PtNiS2 (#160) by rev-vdW-DF2 -> lattice parameter along the a axis 3.498 Å, length of lattice vector c 18.40 Å, theoretical density 8.119 g/cm^3, mean nearest-neighbour (NN) spacing 2.249 Å, mean layer spacing 6.134 Å